Formula	Space group	System	Theory	Result
Pd6Au2CdAg3	I4mm	-	DFT (PBEsol)	bulk modulus 163 GPa
HgPb2ZnTe4	C2/m	on the lattice of HgSn2ZnTe4	DFT (PBEsol)	density of states within about 0.2 eV of the Fermi level 0.317 states/eV per atom